We ran TASK on a near-interfacial O vacancy in the am-Al2O3/SnO(001) heterostructure (distance to interface 2 = 6.1 Å, in a-Al2O3, Al coordination number 3) (remark: one site in one model; one charge is only metastable; not converged with the cell's size; the same calculation in HSE06 missed its lab check) and found that its transition level above valence band of SnO (+1/0) is -0.34 eV.